Computed values

| Compound | Symmetry | Functional | Cohesive energy correction ΔE_coh from AFQMC [eV per atom] |
|---|---|---|---|
| tetragonal NaGaS2 | I-42d | AFQMC on cohesion (against r2SCAN) | 0.09 |
| tetragonal MgGaAlTe4 | I-4 | AFQMC on cohesion (against r2SCAN+rVV10) | -0.12 |
| Li3BN2 | I41/amd | AFQMC on cohesion (against r2SCAN) | 0.03 |
| cubic BAs | F-43m | AFQMC on cohesion (against r2SCAN) | 0.00 |
| tetragonal CsLiZnO2 | I-4m2 | AFQMC on cohesion (against r2SCAN) | 0.01 |
| rhombohedral Tl3AlF6 | R-3 | AFQMC on cohesion (against r2SCAN) | 0.03 |
| tetragonal BaCdPF | P4/nmm | AFQMC on cohesion (against r2SCAN+rVV10) | -0.23 |
| rock-salt CaS | Fm-3m | AFQMC on cohesion (against r2SCAN) | -0.07 |
| CuMg2GaS4 | I-42m | AFQMC on cohesion (against r2SCAN) | 0.03 |
| monoclinic K2LiBO3 | C2 | AFQMC on cohesion (against r2SCAN) | -0.02 |
| trigonal SrZn2As2 | P-3m1 | AFQMC on cohesion (against r2SCAN) | -0.05 |
| LiSiBO4 | I-4 | AFQMC on cohesion (against r2SCAN) | 0.01 |
| monoclinic Sn4TeSe3 | Pm | AFQMC on cohesion (against r2SCAN+rVV10) | -0.05 |
| cubic SrSiF6 | Fm-3m | AFQMC on cohesion (against r2SCAN) | -0.03 |
| orthorhombic MgAlON | Pca2_1 | AFQMC on cohesion (against r2SCAN) | -0.01 |
| tetragonal ZnBeSi2N4 | I-4 | AFQMC on cohesion (against r2SCAN) | 0.02 |
| wurtsalt ZnZrN2 | P3m1 | AFQMC on cohesion (against r2SCAN) | 0.13 |
| hexagonal K2NaAs | P6_3/mmc | AFQMC on cohesion (against r2SCAN+rVV10) | -0.14 |
| tetragonal SnSiO4 | I-4 | AFQMC on cohesion (against r2SCAN) | 0.01 |
| Cs2S2 | Immm | AFQMC on cohesion (against r2SCAN) | 0.09 |
| double perovskite K2LiInF6 | - | AFQMC on cohesion (against r2SCAN) | 0.01 |
| HgMoO4 | C2/c | AFQMC on cohesion (against r2SCAN) | 0.02 |
| tetragonal Mg2SeS | P-4m2 | AFQMC on cohesion (against r2SCAN) | 0.01 |
| Ga2SbP | I-42d | AFQMC on cohesion (against r2SCAN+rVV10) | -0.03 |